Simulation summary

A Ga atom (bonded to 5 O; 3.90 Å from the defect) at an O vacancy (charge +2; the missing O was bonded to 2 In and 2 Zn; nearest metals In at 2.4 Å, Zn at 2.4 Å, Zn at 2.5 Å, In at 2.7 Å and Ga at 3.4 Å) in amorphous InGaZnO4 of low density (5.24 g/cm³) was studied in r2SCAN (remark: not checked against measurements; a learned potential made the glass; without the cell's charged background, about 0.2 eV higher per unit of positive charge; with the core hole its sign may differ), where its initial-state contribution to the Ga 1s binding energy shift from the average over Ga atoms in the defect-free film equals -0.23 eV and its initial-state ΔBE(Ga 1s) vs. the same atom without the defect equals 0.15 eV.